Simulation summary

| Formula | Symmetry | Method | Result |
|---|---|---|---|
| monoclinic Ca4GeN4 | C2/c | r²SCAN | volumetric mass density 3.45 g/cm3; energy relative to competing phases 80 meV per atom; cohesive energy per atom 4.40 eV/atom |
| orthorhombic Cu2MgSiS4 | Pmn21 | an optimally tuned hybrid (PBE-based, with a spin-orbit correction) | calculated Eg,dir − Eg,fund (OT hybrid functional) 0.00 eV |
| orthorhombic Cu3AsSe2S2 | Pmn21 | r²SCAN | volumetric mass density 5.15 g/cm3; energy relative to competing phases 22 meV per atom; cohesive energy per atom 3.43 eV/atom |
| orthorhombic BaIn2O4 | Pnma | r²SCAN+rVV10 | volumetric mass density 7.26 g/cm3; energy relative to competing phases -32 meV per atom; cohesive energy per atom 4.92 eV/atom |